First-principles data

Within HSE06 + Boltzmann transport with a constant mean free path, YMo6Se8 (space group R-3) (r2SCAN structure) (remark: the same calculation in r2SCAN missed its lab check; the mean Hall coefficient's sign depends on the scattering that is assumed; so anisotropic that a polycrystal's value can lie far from the mean) is found to have a 1/(e·abs(mean RH)) at 295 K of 1.58 ×10²² cm⁻³ and a μH/λ at 295 K (mean free path λ in nm) of 0.766 cm2/V·s.